Calculated properties

BaSnO3 (Imma) (+1.6% uniaxial strain along [001], other dimensions held) was studied in DFT-PBEsol, where its average nearest-neighbor distance ⟨d$_{NN}$⟩ equals 2.227 Å, its shortest Sn nearest-neighbour distance equals 2.068 Å and its distance from Sn to its farthest first-shell neighbor equals 2.085 Å.
NbWSe4 (P-6m2) (on the lattice of NbWS4) was studied in PBE+D3(BJ), where its average nearest-neighbor distance ⟨d$_{NN}$⟩ equals 2.525 Å and its average Se-site bond length (3 nearest neighbors) equals 2.525 Å.
C$_4$Ge$_2$Pb$_3$Si$_3$ (P3m1) (with the lattice vectors of Sn$_3$Si$_3$C$_4$Ge$_2$) was studied in rev-vdW-DF2, where its average nearest-neighbor distance ⟨d$_{NN}$⟩ equals 2.129 Å and its average distance from the Pb site to the atoms in its nearest-neighbour shell equals 2.205 Å.
C$_2$TaTi (R$\bar{3}$m) (with the lattice vectors of ScTaC$_2$) was studied in DFT-PBEsol, where its average nearest-neighbor distance ⟨d$_{NN}$⟩ equals 2.254 Å and its average Ti-site bond length (6 nearest neighbors) equals 2.253 Å.
Ga$_3$O$_6$Sc (Cm) was studied in DFT-PBEsol, where its average nearest-neighbor distance ⟨d$_{NN}$⟩ equals 1.922 Å, its unit-cell parameter b equals 3.054 Å and its average Sc-site bond length (6 nearest neighbors) equals 2.115 Å.
Within DFT-PBEsol, ferroelectric LiNbO$_3$ (ε = +2% along [11$\bar{2}$0], all other strain components zero) is found to have an average nearest-neighbor distance ⟨d$_{NN}$⟩ of 1.922 Å, a shortest Nb nearest-neighbour distance of 1.878 Å and a distance from Nb to its farthest first-shell neighbor of 2.138 Å.
CSiTi$_2$ (R$\bar{3}$m) (under biaxial strain of +1.5% in the (10$\bar{1}$0) plane, other dimensions fixed) was studied in DFT-PBEsol, where its average nearest-neighbor distance ⟨d$_{NN}$⟩ equals 2.259 Å, its shortest C nearest-neighbour distance equals 2.104 Å and its distance from C to its farthest first-shell neighbor equals 2.116 Å.
Pb7GeO8 (Cm) (+2% biaxial strain in the (001) plane, other dimensions held) was studied in rev-vdW-DF2, where its average nearest-neighbor distance ⟨d$_{NN}$⟩ equals 2.184 Å, its shortest Ge nearest-neighbour distance equals 1.880 Å and its distance from Ge to its farthest first-shell neighbor equals 1.948 Å.
A 2D slab of Bi$_3$S$_3$SbTe$_3$ (both in-plane lattice constants changed by -2%) was studied in DFT-PBE, where its average nearest-neighbor distance ⟨d$_{NN}$⟩ equals 2.904 Å, its geometric thickness (center to center of the outermost atoms) equals 7.359 Å, its shortest Te nearest-neighbour distance equals 2.986 Å and its distance from Te to its farthest first-shell neighbor equals 3.041 Å.
Within DFT-PBE, 1H-AlCaSi (P$\bar{6}$m2) (under biaxial strain of +1.5% in the (0001) plane, other dimensions fixed) is found to have an average nearest-neighbor distance ⟨d$_{NN}$⟩ of 2.741 Å, a shortest Ca nearest-neighbour distance of 3.294 Å and a distance from Ca to its farthest first-shell neighbor of 3.294 Å.
Al$_2$GaInO$_6$ (R3) (under biaxial strain of +1.6% in the (0001) plane, other dimensions fixed) was studied in DFT-PBE, where its average nearest-neighbor distance ⟨d$_{NN}$⟩ equals 1.948 Å, its shortest O nearest-neighbour distance equals 1.909 Å and its distance from O to its farthest first-shell neighbor equals 2.118 Å.
GeLi$_2$S$_3$ (Cc) ([001]–[010] shear strain: +2.25%) was studied in DFT-PBE, where its average nearest-neighbor distance ⟨d$_{NN}$⟩ equals 2.281 Å, its shortest S nearest-neighbour distance equals 2.184 Å and its distance from S to its farthest first-shell neighbor equals 2.626 Å.